{"formula": "Li+Ta co-substituted rocksalt GaN (cation-site fractions: 4.17% Li, 4.17% Ta)", "case": "fully relaxed Ga44Li2Ta2N48 supercell, one special quasi-random structure", "xc": "DFT (LDA)", "remark": "not checked against measurements", "a-axis lattice parameter [Å]": 4.198}
{"formula": "(Ca, Zr) co-doped layered hexagonal AlN with 8.33% Ca and 8.33% Zr on the cation sites, layers held flat", "case": "in-plane lattice fixed to that of wurtzite (0001) at -2% biaxial strain, one Al40Ca4Zr4N48 special quasirandom structure", "xc": "DFT (LDA)", "remark": "not checked against measurements", "a-axis lattice parameter [Å]": 3.125, "unit-cell parameter c [Å]": 4.620}
{"formula": "(Mg, W) co-doped layered hexagonal AlN with 12.5% Mg and 4.17% W on the cation sites, layers held flat", "case": "fully relaxed Al40Mg6W2N48 supercell, one special quasi-random structure", "xc": "r²SCAN+rVV10", "remark": "not checked against measurements", "a-axis lattice parameter [Å]": 3.331, "unit-cell parameter c [Å]": 4.191}
{"formula": "(Mg, Si) co-doped layered hexagonal GaN with 16.7% Mg and 16.7% Si on the cation sites, layers held flat", "case": "in-plane lattice fixed to that of wurtzite (0001) at -2% biaxial strain, one Ga32Mg8Si8N48 special quasirandom structure", "xc": "DFT-r2SCAN", "remark": "not checked against measurements", "a-axis lattice parameter [Å]": 3.108, "unit-cell parameter c [Å]": 5.395}
{"formula": "(Sr, Sn) co-doped layered hexagonal GaN with 16.7% Sr and 16.7% Sn on the cation sites, layers held flat", "case": "fully relaxed Ga32Sr8Sn8N48 supercell, one special quasi-random structure", "xc": "r²SCAN+rVV10", "remark": "not checked against measurements", "a-axis lattice parameter [Å]": 3.508, "unit-cell parameter c [Å]": 4.913}
{"formula": "(Mg, Si) co-doped layered hexagonal Al0.75Sc0.25N with 4.17% Mg and 4.17% Si on the cation sites, layers held flat", "case": "fully relaxed Al32Sc12Si2Mg2N48 supercell, one special quasi-random structure", "xc": "r²SCAN+rVV10", "remark": "not checked against measurements", "a-axis lattice parameter [Å]": 3.398, "unit-cell parameter c [Å]": 4.245}
{"formula": "anatase TiO2 with 1 Mg for Ti and 1 W for Ti in 16 formula units", "case": "lowest arrangement found, stress-free, space group Pmm2, the ideal anatase cell's axes a ≤ b", "xc": "DFT-PBEsol", "remark": "not checked against measurements", "cell length a [Å]": 3.780, "unit cell parameter b [Å]": 3.784, "c-axis length [Å]": 9.588, "formula-unit volume [Å³]": 34.29}
{"formula": "rock salt ZnO with Na on 4.17% of the cation sites and Ga on 4.17% of the cation sites", "case": "stress-free, one quasi-random Zn44Na2Ga2O48 cell", "xc": "DFT (LDA)", "remark": "not checked against measurements", "a-axis lattice parameter [Å]": 4.219}
{"formula": "anatase polymorph of TiO2 with 1 Gd and 1 Ta incorporated substitutionally at Ti sites for every 16 formula units", "case": "most favorable arrangement found, P1 symmetry, no external stress, a ≤ b in the ideal anatase frame", "xc": "DFT-PBEsol", "remark": "not checked against measurements", "cell length a [Å]": 3.802, "unit cell parameter b [Å]": 3.804, "c-axis length [Å]": 9.769, "formula-unit volume [Å³]": 35.32, "largest absolute difference between a cell angle and 90° [degrees]": 0.5}
{"formula": "rutile TiO2 with 2 Al for Ti and 1 O vacancy in 8 formula units", "case": "lowest arrangement found, (110) film strained 50% of the way to the lattice of RuO2, space group Cm, the ideal rutile cell's axes a ≤ b", "xc": "DFT-PBEsol", "remark": "not checked against measurements; the film keeps a shear from its dopants' order", "cell length a [Å]": 4.509, "unit cell parameter b [Å]": 4.509, "c-axis length [Å]": 3.021}
{"formula": "polar orthorhombic (Pca21) HfO2 with Si on 6.25% of the cation sites and Sn on 6.25% of the cation sites", "case": "stress-free, one quasi-random Hf28Si2Sn2O64 cell", "xc": "DFT (LDA)", "remark": "not checked against measurements; the polar phase is strongly distorted", "a-axis lattice parameter [Å]": 5.229, "b-axis lattice parameter [Å]": 4.954, "unit-cell parameter c [Å]": 4.986}
{"formula": "perovskite SrZrO3 with 1 Zr replaced by Sc and 1 O by F in a supercell of 8 formula units", "case": "minimum-energy configuration among those sampled, fully optimized, P1 symmetry, a ≤ b ≤ c in pseudocubic notation", "xc": "DFT-PBEsol", "remark": "not checked against measurements", "cell length a [Å]": 4.086, "unit cell parameter b [Å]": 4.087, "c-axis length [Å]": 4.088, "formula-unit volume [Å³]": 68.27, "average cation–anion–cation bond angle between linked octahedra [degrees]": 154.9, "largest absolute difference between a cell angle and 90° [degrees]": 0.5}
{"formula": "TiO2 in the rutile structure with Ti partially replaced by Mg and Sb (1 and 2, respectively, in 16 formula units)", "case": "lowest-energy configuration in the search, zero-stress geometry, symmetry Cm, a ≤ b along the parent rutile axes", "xc": "r²SCAN+rVV10", "remark": "not checked against measurements; the rutile cell can't hold a distortion that may lower it; its symmetry isn't settled", "cell length a [Å]": 4.604, "unit cell parameter b [Å]": 4.604, "c-axis length [Å]": 2.977, "formula-unit volume [Å³]": 31.55, "largest absolute difference between a cell angle and 90° [degrees]": 0.1}
{"formula": "zinc blende GaN with Cr on 25% of the cation sites", "case": "stress-free, one quasi-random Ga36Cr12N48 cell", "xc": "DFT (LDA)", "remark": "not checked against measurements", "a-axis lattice parameter [Å]": 4.441}
{"formula": "anatase polymorph of TiO2 with 4 Zn and 8 Sb incorporated substitutionally at Ti sites for every 12 formula units", "case": "lowest-energy configuration found, zero stress, space group Cm, ideal anatase axes with a ≤ b", "xc": "DFT-PBEsol", "remark": "not checked against measurements", "cell length a [Å]": 3.946, "unit cell parameter b [Å]": 3.967, "c-axis length [Å]": 9.875, "formula-unit volume [Å³]": 38.65, "largest absolute difference between a cell angle and 90° [degrees]": 0.2}
{"formula": "zinc blende Al0.67Sc0.33N with Hf on 8.33% of the cation sites and C on 8.33% of the anion sites", "case": "stress-free, one quasi-random Al28Sc16Hf4C4N44 cell", "xc": "DFT-PBEsol", "remark": "not checked against measurements", "a-axis lattice parameter [Å]": 4.591}
{"formula": "zinc blende ZnO with Na on 8.33% of the cation sites and Al on 8.33% of the cation sites", "case": "stress-free, one quasi-random Zn40Na4Al4O48 cell", "xc": "DFT (LDA)", "remark": "not checked against measurements", "a-axis lattice parameter [Å]": 4.501}
{"formula": "layered hexagonal (held flat) ZnO with Li on 16.7% of the cation sites and Sc on 16.7% of the cation sites", "case": "stress-free, one quasi-random Zn32Li8Sc8O48 cell", "xc": "r²SCAN+rVV10", "remark": "not checked against measurements", "a-axis lattice parameter [Å]": 3.453, "unit-cell parameter c [Å]": 4.391}
{"formula": "(Zn, Ti) co-doped layered hexagonal GaN with 16.7% Zn and 16.7% Ti on the cation sites, layers held flat", "case": "in-plane lattice fixed to that of wurtzite (0001) at +2% biaxial strain, one Ga32Zn8Ti8N48 special quasirandom structure", "xc": "DFT-r2SCAN", "remark": "not checked against measurements", "a-axis lattice parameter [Å]": 3.281, "unit-cell parameter c [Å]": 4.784}
{"formula": "layered hexagonal ZnO doped with 25 cat% Cd, held flat", "case": "in-plane lattice fixed to that of wurtzite (0001) at -3% biaxial strain, one Zn36Cd12O48 special quasirandom structure", "xc": "r²SCAN+rVV10", "remark": "not checked against measurements", "a-axis lattice parameter [Å]": 3.220, "unit-cell parameter c [Å]": 5.647}
{"formula": "polar orthorhombic (Pca21) Hf0.5Zr0.5O2 with Al on 9.38% of the cation sites and V on 9.38% of the cation sites", "case": "stress-free, one quasi-random Hf13Zr13Al3V3O64 cell", "xc": "DFT-PBEsol", "remark": "not checked against measurements", "a-axis lattice parameter [Å]": 5.264, "b-axis lattice parameter [Å]": 4.968, "unit-cell parameter c [Å]": 5.026}
{"formula": "polar Pca2₁ phase of ZrO2 with 6.25 cat.% V and N on 3.12% of anion sites", "case": "fully relaxed Zr30V2O62N2 supercell, one special quasi-random structure", "xc": "r²SCAN+rVV10", "remark": "not checked against measurements", "a-axis lattice parameter [Å]": 5.287, "b-axis lattice parameter [Å]": 5.044, "unit-cell parameter c [Å]": 5.073}
{"formula": "layered hexagonal (held flat) GaN with Ca on 8.33% of the cation sites and Zr on 8.33% of the cation sites", "case": "clamped to the wurtzite phase's (0001) plane at +2% biaxial strain, one quasi-random Ga40Ca4Zr4N48 cell", "xc": "r²SCAN+rVV10", "remark": "not checked against measurements", "a-axis lattice parameter [Å]": 3.331, "unit-cell parameter c [Å]": 4.832}
{"formula": "(Mg, Ta) co-doped layered hexagonal GaN with 8.33% Mg and 4.17% Ta on the cation sites, layers held flat", "case": "fully relaxed Ga42Mg4Ta2N48 supercell, one special quasi-random structure", "xc": "DFT-r2SCAN", "remark": "not checked against measurements", "a-axis lattice parameter [Å]": 3.336, "unit-cell parameter c [Å]": 4.699}
{"formula": "rock-salt Zn0.67Mg0.33O doped with 4.17 at.% Be (cation basis)", "case": "fully relaxed Zn30Mg16Be2O48 supercell, one special quasi-random structure", "xc": "DFT-r2SCAN", "remark": "not checked against measurements", "a-axis lattice parameter [Å]": 4.242}
{"formula": "rs-AlN doped with 2.08 cation% Ti and 2.08 anion% C", "case": "fully relaxed Al47TiCN47 supercell, one special quasi-random structure", "xc": "r²SCAN+rVV10", "remark": "not checked against measurements", "a-axis lattice parameter [Å]": 4.044}
{"formula": "perovskite SrTiO3 with 1 Sr replaced by Bi and 1 Ti by Sc in a supercell of 8 formula units", "case": "one quasi-random cell, stress-free, space group R3, pseudocubic axes a ≤ b ≤ c", "xc": "r²SCAN+rVV10", "remark": "not checked against measurements", "cell length a [Å]": 3.926, "unit cell parameter b [Å]": 3.926, "c-axis length [Å]": 3.926, "formula-unit volume [Å³]": 60.50, "average cation–anion–cation bond angle between linked octahedra [degrees]": 165.2, "largest absolute difference between a cell angle and 90° [degrees]": 0.1}
{"formula": "Pca21-phase Hf0.5Zr0.5O2 with calcium on 3.12% of its cation sites, 1.56% of its O sites vacant to compensate and a further 1.56% vacant without compensation", "case": "fully relaxed Zr16Hf15CaO62 supercell, one special quasi-random structure", "xc": "DFT-HSE06", "remark": "not checked against measurements", "a-axis lattice parameter [Å]": 5.241, "b-axis lattice parameter [Å]": 5.054, "unit-cell parameter c [Å]": 5.090}
{"formula": "Mg-doped polar orthorhombic Hf0.25Zr0.75O2 (Pca2₁) with Mg on 3.12% of cation sites and charge-compensating vacancies on 1.56% of O sites", "case": "fully relaxed Zr24Hf7MgO63 supercell, one special quasi-random structure", "xc": "r²SCAN+rVV10", "remark": "not checked against measurements", "a-axis lattice parameter [Å]": 5.252, "b-axis lattice parameter [Å]": 5.049, "unit-cell parameter c [Å]": 5.085}
{"formula": "(Mg, Hf) co-doped layered hexagonal AlN with 16.7% Mg and 16.7% Hf on the cation sites, layers held flat", "case": "in-plane lattice fixed to that of wurtzite (0001) at +1% biaxial strain, one Al32Mg8Hf8N48 special quasirandom structure", "xc": "DFT (LDA)", "remark": "not checked against measurements", "a-axis lattice parameter [Å]": 3.251, "unit-cell parameter c [Å]": 4.406}
{"formula": "wurtzite ZnO with Co on 8.33% of the cation sites", "case": "stress-free, one quasi-random Zn44Co4O48 cell", "xc": "DFT (LDA)", "remark": "not checked against measurements", "a-axis lattice parameter [Å]": 3.184, "unit-cell parameter c [Å]": 5.151}
{"formula": "zinc blende ZnO co-doped with 4.17% Li and 4.17% Y on the cation sites", "case": "fully relaxed Zn44Li2Y2O48 supercell, one special quasi-random structure", "xc": "DFT (LDA)", "remark": "not checked against measurements", "a-axis lattice parameter [Å]": 4.510}